{"compound": "Zr-Pd-Zn compound Zr4PdZn", "space_group": "P4/mmm", "method": "PET-OMat-S (machine-learned potential)", "elastic constant C44 [GPa]": 59.79, "Poisson's ratio (Hill average)": 0.343, "longitudinal speed of sound in a polycrystal [km/s]": 4.540, "transverse speed of sound in a polycrystal [km/s]": 2.222, "elastic Debye temperature [K]": 271.9}
{"compound": "Zr5TaSi4", "space_group": "P4/m", "method": "PET-OMAD-S (machine-learned potential)", "elastic constant C44 [GPa]": 92.34, "Poisson's ratio (Hill average)": 0.254, "longitudinal speed of sound in a polycrystal [km/s]": 5.783, "transverse speed of sound in a polycrystal [km/s]": 3.323, "elastic Debye temperature [K]": 421.4}
{"compound": "HgCd3SeTe3", "space_group": "P3m1", "method": "Stillinger-Weber (force field)", "elastic constant C44 [GPa]": 18.31, "Poisson's ratio (Hill average)": 0.304, "longitudinal speed of sound in a polycrystal [km/s]": 3.349, "transverse speed of sound in a polycrystal [km/s]": 1.777, "elastic Debye temperature [K]": 185.7}
{"compound": "Rh-In compound Rh2In3", "space_group": "P-3m1", "method": "MACE-MPA-0 (machine-learned potential)", "elastic constant C44 [GPa]": 42.13, "Poisson's ratio (Hill average)": 0.301, "longitudinal speed of sound in a polycrystal [km/s]": 4.119, "transverse speed of sound in a polycrystal [km/s]": 2.197, "elastic Debye temperature [K]": 269.5}
{"compound": "Zr-Cu-In compound Zr2Cu3In2", "space_group": "R-3m", "method": "SevenNet-l3i5 (machine-learned potential)", "elastic constant C44 [GPa]": 10.93, "Poisson's ratio (Hill average)": 0.425, "longitudinal speed of sound in a polycrystal [km/s]": 3.750, "transverse speed of sound in a polycrystal [km/s]": 1.355, "elastic Debye temperature [K]": 171.3}
{"compound": "AlB4P5", "space_group": "R3m", "method": "PET-OMat-S (machine-learned potential)", "elastic constant C44 [GPa]": 86.90, "Poisson's ratio (Hill average)": 0.185, "Vickers hardness (empirical estimate) [GPa]": 14.96, "longitudinal speed of sound in a polycrystal [km/s]": 9.526, "transverse speed of sound in a polycrystal [km/s]": 5.922, "elastic Debye temperature [K]": 821.6}
{"compound": "HfPdCuSn", "space_group": "F-43m", "method": "hybrid DFT (HSE06)", "elastic constant C44 [GPa]": 68.07, "Poisson's ratio (Hill average)": 0.382}
{"compound": "titanium aluminum hydride (TiAlH6)", "space_group": "R-3", "method": "PET-OMat-S (machine-learned potential)", "remark": "doubtful: it relaxed to a cell whose proportions differ from the given one's by over 8%", "elastic constant C44 [GPa]": 36.86, "Poisson's ratio (Hill average)": 0.269, "longitudinal speed of sound in a polycrystal [km/s]": 5.491, "transverse speed of sound in a polycrystal [km/s]": 3.085, "elastic Debye temperature [K]": 498.3}
{"compound": "In8NP7", "space_group": "P-4m2", "method": "GFN1-xTB (tight binding)", "elastic constant C44 [GPa]": 32.73, "Poisson's ratio (Hill average)": 0.330, "Vickers hardness (empirical estimate) [GPa]": 3.865, "longitudinal speed of sound in a polycrystal [km/s]": 4.628, "transverse speed of sound in a polycrystal [km/s]": 2.332, "elastic Debye temperature [K]": 265.0}
{"compound": "MgNbGa2", "space_group": "P4/mmm", "method": "MACE-MPA-0 (machine-learned potential)", "elastic constant C44 [GPa]": 62.80, "Poisson's ratio (Hill average)": 0.288, "longitudinal speed of sound in a polycrystal [km/s]": 5.067, "transverse speed of sound in a polycrystal [km/s]": 2.766, "elastic Debye temperature [K]": 359.2}
{"compound": "SrAgSi", "space_group": "P63/mmc", "method": "PET-MAD-S 1.6 (machine-learned potential)", "elastic constant C44 [GPa]": 33.26, "Poisson's ratio (Hill average)": 0.279, "longitudinal speed of sound in a polycrystal [km/s]": 4.358, "transverse speed of sound in a polycrystal [km/s]": 2.413, "elastic Debye temperature [K]": 273.3}
{"compound": "lithium barium selenide (Li2BaSe2)", "space_group": "I4/mmm", "method": "MACE-MPA-0 (machine-learned potential)", "elastic constant C44 [GPa]": 17.65, "Poisson's ratio (Hill average)": 0.261, "longitudinal speed of sound in a polycrystal [km/s]": 4.019, "transverse speed of sound in a polycrystal [km/s]": 2.285, "elastic Debye temperature [K]": 264.1}